PtTe5 (P2/m, No. 10) | r²SCAN | cell volume per atom 30.1 Å3/atom
Ba2CrTaO6 (Fm-3m, No. 225) | Hartree-Fock (remark: not the ground state; doubtful: the step to a band edge, which was taken from another method's bands, may not hold here) | calculated E_gap 13.27 eV